DFT results

Task: estimate the r2SCAN meta-GGA result for scheelite strontium tungstate (I4_1/a) ((001) biaxial strain, ε = -3%).
Answer: volume 14 Å³/atom

Task: estimate the DFT (PBE) result for CsRbZrCl6 (F-43m) (uniaxial [110] strain of -1.6%).
Answer: energy relative to the unstrained cell 0.448 meV/atom and uniaxial stress, positive in tension -0.215 GPa

Q: What does DFT (PBEsol) give for In2GaAlO6 (R3) (+1.5% shear strain between [11-20] and [1-100])?
A: The energy relative to the unstrained cell is 0.693 meV/atom and the shear stress is 1.362 GPa.

Task: estimate the GFN1-xTB (tight binding) result for Ge2Sn (P3m1) (-0.75% biaxial strain in the (0001) plane).
Answer: energy relative to the unstrained cell 1.107 meV/atom and mean in-plane stress, positive in tension -0.758 GPa